Calculated properties

Within GGA-PBEsol, tetragonal RuCuAgTi (#99) (constrained to the TiAgCuAl lattice) is found to have a ⟨dNN⟩ of 2.602 Å and a mean distance between the ruthenium site and the 12 closest atoms of 2.675 Å.
Within GGA-PBEsol, wurtzite mercury(II) telluride (constrained to the CdTe lattice) is found to have a ⟨dNN⟩ of 2.810 Å and a mean distance between the mercury site and the 4 closest atoms of 2.812 Å.
B2 cobalt monoaluminide (#221) ((111) biaxial strain, ε∥ = +2.25%, ε⊥ = 0) was studied in GGA-PBEsol, where its ⟨dNN⟩ equals 2.445 Å, its minimum distance from Co to its nearest neighbors equals 2.445 Å and its longest center-to-vertex distance in the Co coordination polyhedron equals 2.493 Å.
monoclinic AlBN₂ (#6) ([010]–[100] shear strain: +1.8%) was studied in rev-vdW-DF2, where its ⟨dNN⟩ equals 1.537 Å, its minimum distance from B to its nearest neighbors equals 1.377 Å and its longest center-to-vertex distance in the B coordination polyhedron equals 1.377 Å.
cubic boron nitride (#216) (+2.4% [110] uniaxial strain, lateral dimensions fixed) was studied in GGA-PBEsol, where its ⟨dNN⟩ equals 1.562 Å, its minimum distance from B to its nearest neighbors equals 1.562 Å and its longest center-to-vertex distance in the B coordination polyhedron equals 1.585 Å.
Within GGA-PBEsol, wurtzite carborundum (+2.4% [0001] uniaxial strain, lateral dimensions fixed) is found to have a ⟨dNN⟩ of 1.893 Å, a minimum distance from C to its nearest neighbors of 1.893 Å and a longest center-to-vertex distance in the C coordination polyhedron of 1.933 Å.
Within GGA-PBEsol, trigonal Sn₂SrSi₂ (#164) (constrained to the SrAl₂Si₂ lattice) is found to have a ⟨dNN⟩ of 2.640 Å and a mean distance between the tin site and the 4 closest atoms of 2.622 Å.
Within GGA-PBEsol, hexagonal ordered Cd₀.₅Zn₀.₅S (#186) (constrained to the HgZnS₂ lattice) is found to have a ⟨dNN⟩ of 2.381 Å and a mean distance between the cadmium site and the 4 closest atoms of 2.502 Å.
half-Heusler GaLiSi (constrained to the LiAlSi lattice) was studied in GGA-PBEsol, where its ⟨dNN⟩ equals 2.555 Å and its mean distance between the gallium site and the 4 closest atoms equals 2.555 Å.
alpha-GeTe (R3m) (+3% biaxial strain in the (11-20) plane, other dimensions held) was studied in GGA-PBEsol, where its ⟨dNN⟩ equals 2.838 Å, its minimum distance from Ge to its nearest neighbors equals 2.838 Å and its longest center-to-vertex distance in the Ge coordination polyhedron equals 3.275 Å.
orthorhombic IrNb (#51) (constrained to the WIr lattice) was studied in GGA-PBEsol, where its ⟨dNN⟩ equals 2.687 Å and its mean distance between the niobium site and the 12 closest atoms equals 2.757 Å.
Within GGA-PBEsol, tetragonal cadmium germanium diphosphide (#122) (constrained to the ZnGeP₂ lattice) is found to have a ⟨dNN⟩ of 2.298 Å and a mean distance between the cadmium site and the 4 closest atoms of 2.432 Å.
B2AsSb (P-4m2) (+3% biaxial strain in the (100) plane, other dimensions held) was studied in GGA-PBEsol, where its ⟨dNN⟩ equals 2.177 Å, its minimum distance from Sb to its nearest neighbors equals 2.258 Å and its longest center-to-vertex distance in the Sb coordination polyhedron equals 2.283 Å.
Within GGA-PBEsol, tetragonal Zn₂MgO₃ (#119) ((100) biaxial strain, ε∥ = +2%, ε⊥ = 0) is found to have a ⟨dNN⟩ of 1.997 Å, a minimum distance from Zn to its nearest neighbors of 2.000 Å and a longest center-to-vertex distance in the Zn coordination polyhedron of 2.008 Å.
c-boron monophosphide ([110]–[001] shear strain: +1.12%) was studied in GGA-PBEsol, where its ⟨dNN⟩ equals 1.951 Å, its minimum distance from B to its nearest neighbors equals 1.951 Å and its longest center-to-vertex distance in the B coordination polyhedron equals 1.964 Å.
cubic InPd₂Y (#225) (constrained to the YAu₂In lattice) was studied in GGA-PBEsol, where its ⟨dNN⟩ equals 2.980 Å and its mean distance between the palladium site and the 8 closest atoms equals 2.980 Å.
Within GGA-PBEsol, trigonal GaScYN₃ (#156) ((0001) biaxial strain, ε∥ = -2.25%, ε⊥ = 0) is found to have a ⟨dNN⟩ of 2.201 Å, a minimum distance from Ga to its nearest neighbors of 2.146 Å and a longest center-to-vertex distance in the Ga coordination polyhedron of 2.172 Å.
tetragonal ZnBeS₂ (#115) (+1% [100] uniaxial strain, lateral dimensions fixed) was studied in GGA-PBEsol, where its ⟨dNN⟩ equals 2.174 Å, its minimum distance from Be to its nearest neighbors equals 2.129 Å and its longest center-to-vertex distance in the Be coordination polyhedron equals 2.138 Å.
Within GGA-PBEsol, tetragonal Al₄Sr (#139) (constrained to the SrGa₄ lattice) is found to have a ⟨dNN⟩ of 2.708 Å and a mean first-shell distance ⟨R⟩ for the Al site of 2.600 Å.
Within GGA-PBEsol, alpha-lanthanum carbide ((001) biaxial strain, ε∥ = +2%, ε⊥ = 0) is found to have a ⟨dNN⟩ of 1.735 Å, a minimum distance from La to its nearest neighbors of 2.617 Å and a longest center-to-vertex distance in the La coordination polyhedron of 2.880 Å.
Within GGA-PBEsol, tetragonal ordered Mg₀.₅Zn₀.₅O (#123) ([001]–[100] shear strain: +1.5%) is found to have a ⟨dNN⟩ of 2.118 Å, a minimum distance from Mg to its nearest neighbors of 2.118 Å and a longest center-to-vertex distance in the Mg coordination polyhedron of 2.123 Å.
face-centered cubic iridium ([001]–[110] shear strain: +6.75%) was studied in GGA-PBEsol, where its ⟨dNN⟩ equals 2.644 Å, its minimum distance from Ir to its nearest neighbors equals 2.644 Å and its longest center-to-vertex distance in the Ir coordination polyhedron equals 2.773 Å.
Within GGA-PBEsol, rhombohedral Ga₃Sr₃Si₂GeH₃ (#146) (remark: doubtful) is found to have a ⟨dNN⟩ of 2.101 Å.
Within PBE+D3(BJ), hexagonal ordered Ge₀.₅Si₀.₅C (#187) ([112̄0]–[0001] shear strain: +1.5%) is found to have a ⟨dNN⟩ of 1.827 Å, a minimum distance from Si to its nearest neighbors of 1.827 Å and a longest center-to-vertex distance in the Si coordination polyhedron of 1.827 Å.